Calculated properties

compound, case, method, remark, result
NEt3 adsorbed on α-cristobalite SiO2(101) with 4.9 single silanols per nm², molecularly adsorbed at 0.61 per nm², rev-vdW-DF2//r²SCAN+rVV10, the same calculation in r2SCAN+rVV10 missed its lab check, adsorption energy E_ads (negative = exothermic) -0.97 eV
amorphous InGaZnO4, "In atom (with a share of the trapped electrons; neighbours O at 2.21, 2.22, 2.22 and 2.25 Å; H at 1.97 Å; nearest metal In at 2.87 Å; 1.97 Å from the defect) at an O vacancy holding one H (charge -1; as H on metal; the missing O was bonded to 2 In and 1 Zn; nearest metals In at 2.0 Å, In at 2.1 Å, Zn at 2.4 Å, Ga at 2.8 Å and Ga at 2.9 Å)", LAK ΔSCF on r²SCAN geometries, "not checked against measurements; a learned potential made the glass; metals trap two of the electrons, and in HSE06 such forms are almost never as stable as charge +1; without the cell's charged background, about 0.2 eV higher per unit of positive charge", core-electron binding energy shift ΔCEBE of In 3d from the In mean in the defect-free film -0.25 eV